Simulation summary

r²SCAN+rVV10 gives the barium tin oxide BaSn3O4 (P-62c) a formation energy of -1.92 eV per atom.
DFT (r2SCAN) predicts that the Ba-Mg-Sn compound BaMg5Sn2 (P4/mmm) has a formation energy of -0.25 eV per atom.